Computed values

## gaseous Sb(SH)2⁺, singlet, cation of: bis(sulfanyl)antimony
ωB97X-D3(BJ) results
distance between the central Sb atom and a coordinating S atom: 2.305 Å
S–Sb–S angle: 94 degrees